Simulation summary

Formula & System & Functional & Remark & Quadrupole coupling C_Q of ²H [MHz] & Field-gradient asymmetry η \\
\hline
non-crystalline InGaZnO₄ formed by cooling at 270 kelvin per picosecond & H atom (neighbours In at 1.92 Å (which has 4 O), In at 2.06 Å (4 O); nearest O at 2.62 and 2.74 Å) at an O vacancy holding one H (charge +1; as H on metal; the missing O was bonded to 2 In and 2 Zn; nearest metals In at 1.9 Å, In at 2.4 Å, Zn at 2.8 Å, Zn at 2.8 Å and Zn at 3.0 Å) & LAK on r2SCAN geometries & such values missed their lab check, which had only other elements; a learned potential made the glass & 0.031 & 0.78 \\
amorphous In-Ga-Zn oxide (In:Ga:Zn = 4:1:1) & H atom (of a hydroxyl; nearest O at 0.987 and 1.69 Å; its O has In at 2.12 Å (which has 6 O), In at 2.27 Å (4 O), In at 2.48 Å (6 O)) at interstitial H (charge -1; as a hydroxyl; nearest metals In at 2.3 Å, Zn at 2.4 Å, In at 2.5 Å, Zn at 2.5 Å and In at 2.7 Å) & r2SCAN & such values missed their lab check, which had only other elements; a learned potential made the glass; it may ionize in a larger cell; metals trap two of the electrons, and in HSE06 such forms are almost never as stable as charge +1 & 0.220 & 0.08 \\
amorphous In-Ga oxide (In:Ga = 1:1) & H atom (of a hydroxyl; nearest O at 0.989 and 1.61 Å; its O has In at 2.11 Å (which has 5 O), In at 2.12 Å (6 O)) at interstitial H (charge -1; as a hydroxyl; nearest metals Ga at 2.6 Å, In at 2.6 Å, In at 2.6 Å, In at 2.7 Å and In at 3.2 Å) & LAK on r2SCAN geometries & such values missed their lab check, which had only other elements; a learned potential made the glass; it may ionize in a larger cell; metals trap two of the electrons, and in HSE06 such forms are almost never as stable as charge +1 & 0.211 & 0.06 \\
amorphous 1:2:1 indium-gallium-zinc oxide & H atom (neighbours Ga at 1.60 Å (which has 4 O), Zn at 1.92 Å (4 O), In at 2.43 Å (3 O); nearest O at 2.37 and 2.40 Å) at an O vacancy holding one H (charge -1; as H on metal; the missing O was bonded to 1 In and 2 Ga; nearest metals In at 1.6 Å, Ga at 1.7 Å, Ga at 2.0 Å, Zn at 3.4 Å and In at 3.8 Å) & HSE06 on r2SCAN geometries & such values missed their lab check, which had only other elements; a learned potential made the glass; metals trap two of the electrons, and in HSE06 such forms are almost never as stable as charge +1 & 0.078 & 0.20 \\
amorphous In-Ga-Zn oxide (In:Ga:Zn = 3:1:2) & H atom (of a hydroxyl; nearest O at 0.978 and 1.82 Å; its O has Zn at 2.00 Å (which has 4 O), In at 2.10 Å (5 O), Zn at 2.47 Å (4 O)) at interstitial H (charge -1; as a hydroxyl; nearest metals In at 2.4 Å, In at 2.5 Å, Ga at 2.6 Å, Zn at 2.7 Å and Zn at 2.8 Å) & LAK on r2SCAN geometries & such values missed their lab check, which had only other elements; a learned potential made the glass; metals trap two of the electrons, and in HSE06 such forms are almost never as stable as charge +1 & 0.247 & 0.14 \\
amorphous 1:1:4 indium-gallium-zinc oxide & H atom (neighbours Zn at 1.69 Å (which has 3 O), Zn at 1.77 Å (3 O), In at 2.34 Å (4 O); nearest O at 2.73 and 2.75 Å) at an O vacancy holding one H (charge +1; as H on metal; the missing O was bonded to 1 In and 3 Zn; nearest metals Zn at 1.7 Å, Zn at 1.9 Å, In at 2.2 Å, Zn at 2.5 Å and Ga at 3.6 Å) & r2SCAN & such values missed their lab check, which had only other elements; a learned potential made the glass & -0.040 & 0.89 \\
amorphous Ga-Zn-O with Ga:Zn = 1:5 & H atom (neighbours Zn at 1.70 Å (which has 3 O), Zn at 1.76 Å (3 O); nearest O at 2.80 and 2.83 Å) at interstitial H (charge -1; as H on metal; nearest metals Zn at 1.7 Å, Zn at 1.8 Å, Zn at 2.6 Å, Zn at 3.3 Å and Zn at 3.3 Å) & HSE06 on r2SCAN geometries & such values missed their lab check, which had only other elements; a learned potential made the glass; usually not the lowest form at this charge & 0.070 & 0.10 \\
amorphous 10:1:1 indium-gallium-zinc oxide & H atom (of a hydroxyl; nearest O at 0.982 and 2.13 Å; its O has Zn at 2.12 Å (which has 4 O), In at 2.19 Å (5 O), In at 2.20 Å (6 O)) at interstitial H (charge +1; as a hydroxyl; nearest metals In at 2.5 Å, In at 2.6 Å, Zn at 2.8 Å, In at 3.1 Å and Ga at 3.3 Å) & r2SCAN & such values missed their lab check, which had only other elements; a learned potential made the glass & 0.248 & 0.04 \\